Simulation summary

- Y2CaTe4 in P2/m: Boltzmann equation in r2SCAN+rVV10 share of the lattice thermal conductivity that is tunnelling between modes at 300 K by the Boltzmann equation in r2SCAN 2.00 %, ratio of the best direction's lattice thermal conductivity to the worst's at 300 K by the Boltzmann equation in r2SCAN 2.04, lattice thermal conductivity in its worst direction at 300 K by the Boltzmann equation in r2SCAN 2.30 W/(m K), mean width of the phonons, as a share of their frequency, at 300 K by the Boltzmann equation in r2SCAN 1.20 %, mean lattice thermal conductivity at 300 K by the Boltzmann equation in r2SCAN 3.66 W/(m K)